Compound, System, Theory, Result
gaseous Co(vtms)(CO)2(NO)⁻, "doublet, anion of: dicarbonyl(nitrosyl)(vinyltrimethylsilane)cobalt", ωB97X-D3(BJ), shortest distance from the central cobalt atom to a ligand carbon atom 1.771 Å; longest centre–ligand distance r_max(Co–C) 2.051 Å; Co-N internuclear distance 1.852 Å; bond angle ∠(C–Co–C) 102 °; min ∠C-Co-N 106 °; largest C–Co–N bond angle 120 °
gaseous CoCp(NCMe)⁻, "doublet, anion of: (acetonitrile)(cyclopentadienyl)cobalt", ωB97X-D3(BJ), shortest distance from the central cobalt atom to a ligand carbon atom 2.141 Å; longest centre–ligand distance r_max(Co–C) 2.173 Å; Co-N internuclear distance 1.902 Å; ∠Cp–Co–N 157 °